Calculated properties

DFT-r2SCAN run on WC in P-6m2, dissolved Be, rich limits set by the pure elements or spontaneous vacancies, ignoring other compounds (remark: this method missed its lab check) finished: equilibrium activation energy for diffusion by the C vacancy mechanism, relative to its most stable site (W-rich limit) = 7.80 eV, equilibrium activation energy for diffusion by the C vacancy mechanism, relative to its most stable site (C-rich limit) = 8.72 eV
binary-encounter-Bethe (BEB) theory on G0W0 levels//ωB97X-D3(BJ) run on gaseous MoO2Cl2(py), name: dichlorodioxo(pyridine)molybdenum (remark: not checked against measurements) finished: electron collisional ionisation rate coefficient in a Maxwellian plasma with kT_e = 2 eV = 5.1e-16 m³/s, electron collisional ionisation rate coefficient in a Maxwellian plasma with kT_e = 3 eV = 4.7e-15 m³/s, electron collisional ionisation rate coefficient in a Maxwellian plasma with kT_e = 5 eV = 3.3e-14 m³/s, electron collisional ionisation rate coefficient in a Maxwellian plasma with kT_e = 10 eV = 1.8e-13 m³/s
r²SCAN+rVV10 run on ScF3 (100) facet at its site of sixfold coordination, reaction Sc(HCOO)2* + F* → Sc vacancy + ScF(HCOO)2(g) at a top Sc atom (originally bonded to 6 F), 1.62 nm² cell (remark: not checked against measurements; includes a rearrangement of the surface; the vacancy's form may be peculiar to r2SCAN+rVV10) finished: energy to desorb the etch product = 5.02 eV
DFT-r2SCAN run on amorphous In-Ga oxide (In:Ga = 1:2), O atom (bonded to 3 Ga; to 1 In and 3 Ga without the defect; 3.42 Å from the defect) at an O vacancy (charge +2; the missing O was bonded to 3 In and 1 Ga; nearest metals Ga at 2.3 Å, In at 2.3 Å, In at 2.4 Å, In at 2.7 Å and Ga at 2.9 Å) (remark: not checked against measurements; a learned potential made the glass; without the cell's charged background, about 0.2 eV higher per unit of positive charge; with the core hole its sign may differ) finished: initial-state O 1s core-level binding energy shift relative to the O average in the defect-free film = 0.51 eV, O 1s binding energy shift in the initial-state approximation, relative to the same atom without the defect = -0.54 eV
r²SCAN+rVV10 run on 5-atom Al cluster on hydroxylated monoclinic HfO2(-111), with 2.3 terminal OH and 2.3 bridging OH per nm², lowest form found, unreacted with the surface (remark: this method missed its lab check; rests on an intact structure that is metastable against reacting with the surface) finished: energy to split into supported clusters of 3 and 2 atoms = 1.44 eV
DFT-PBEsol run on monoclinic (P21/c) ZrO2 with Sn on 6.25% of the cation sites, clamped to the polar phase's (111) plane at -2% biaxial strain, in its own lowest orientation, one quasi-random Zr30Sn2O64 cell (remark: not checked against measurements; the monoclinic phase is strongly distorted) finished: shortest cell edge in the pseudocubic setting = 5.053 angstrom, middle pseudocubic lattice parameter = 5.162 angstrom, largest of the three pseudocubic cell lengths = 5.360 angstrom
DFT-PBEsol run on molybdenum (Mo) in Im-3m, germanium impurity atom on the (110) facet, unreconstructed, with the step along [1-11], on the vicinal (5 4 -1) surface with terraces 11.5 Å wide, one Ge per 8.1 Å of step, with Ge in place of a top-layer Mo atom in the terrace's middle (remark: converged only to about 0.04 eV) finished: change in work function (Φ − Φ_clean) = -0.01 eV
rev-vdW-DF2//r²SCAN+rVV10 run on α-quartz SiO2(10-10) with 7.6 vicinal silanols per nm², after replacing 0.8 OH per nm² by F, reaction OH(surface) + HF(g) → F(surface) + H2O(g), 1.31 nm² cell (remark: not checked against measurements) finished: avg. reaction energy, zero to current coverage = -0.12 eV
r²SCAN ΔSCF on r²SCAN+rVV10 geometries run on fully NH-covered TiN(111), with NH on the N sites that continue the bulk lattice, I atom (no bond to the surface; accepting 3 H bonds from N; one of 2 alike) of reacted SiH2I2 (split into SiH2 (on N) and 2 × I (with no bond to the surface)), coverage 1.08 per nm² (remark: not checked against measurements; an idealized termination; other products may be lower) finished: I 3d5/2 BE shift, initial-state part (adsorbate-free surface WF added, reference: I bonded to Si in gas-phase SiH2I2) = -4.29 eV
HSE06 on r²SCAN geometries run on a-GaZnO (Ga:Zn = 2:1), O atom (bonded to 3 Ga; 3.40 Å from the defect) at an O vacancy holding two H (charge 0; as two H on metals; the missing O was bonded to 2 Ga and 2 Zn; nearest metals Zn at 1.7 Å, Ga at 2.0 Å, Ga at 2.2 Å, Zn at 2.4 Å and Zn at 3.5 Å) (remark: such values missed their lab check; a learned potential made the glass) finished: ¹⁷O quadrupole coupling constant (C_Q) = 7.36 MHz
PBEsol on HSE06 geometries run on wurtzite AlN in P63mc, Sr on Al's site, charge +2, spin 3/2, about Cs symmetry, nucleus: Al with 4 N at 1.85 to 1.94 Å, 1.94 Å from the atom with the most spin, mean of 2 alike (remark: the ground state is unsure) finished: ²⁷Al quadrupolar coupling constant = 8.33 MHz, atomic spin population (Voronoi partitioning) = 0.002 electrons
DFT-r2SCAN run on amorphous In-Zn oxide (In:Zn = 1:2), O atom (bonded to 4 Zn at 1.92 to 2.04 Å), defect-free, quenched sample 7 (remark: such values missed their lab check; a learned potential made the glass) finished: ¹⁷O quadrupole coupling constant (C_Q) = -1.14 MHz, ηQ = 0.75
DFT-HSE06 run on monoclinic zirconium(IV) oxide in P21/c, N(i), net spin 1 μB at charge +2 and 0 μB at charge +1 (remark: the host also self-traps holes; such energies were too low in their lab check) finished: vertical emission energy for radiative hole capture at charge state +1 = 0.37 eV, vertical photoionization energy for hole emission from charge state +2 = 4.18 eV
DFT-PBEsol run on a-InGaZnO4 (6.9 OH/nm²), band of the Ga-O stretch of OH bonded to Ga (the lower in wavenumber of 2 such; one mode per cell) at the reacting site before the step O-H* + Si(OEt)4 → O-Si(OEt)3* + EtOH, 1.2 nm² cell (remark: not checked against measurements; one small patch, and a learned potential made the glass; rough, from few k-points) finished: in-plane IR intensity per cell (x + y) = 1.5 km/mol
LAK ΔSCF on r²SCAN geometries run on a-InZnO (In:Zn = 1:5), O atom (of a hydroxyl; neighbours Zn at 2.03 Å (which has 4 O), Zn at 2.04 Å (4 O), In at 2.42 Å (6 O); H at 1.001 Å; 1.0 Å from the defect) at interstitial H (charge -1; as a hydroxyl; nearest metals Zn at 2.4 Å, Zn at 2.4 Å, In at 2.6 Å, Zn at 2.7 Å and In at 2.9 Å) (remark: a learned potential made the glass; it may ionize in a larger cell; metals trap two of the electrons, and in HSE06 such forms are almost never as stable as charge +1; without the cell's charged background, about 0.2 eV higher per unit of positive charge) finished: ΔEB(O 1s) with respect to the pristine-film O average = 1.15 eV
DFT-r2SCAN run on interstitial H near the HfO2/Ge(001) interface, 0.1 Å into the Ge from interface 2, the lower (001) face of Ge against HfO2, bonded to 1 O at charge +1, bonded to 1 O at charge -1 (remark: one site in one model; includes a wider rearrangement of the stack; the H stays a proton, with its electrons on the stack's own atoms; its depth differs with its charge; the same calculation in HSE06 missed its lab check) finished: defect effective U parameter centered on charge state 0 = -1.71 eV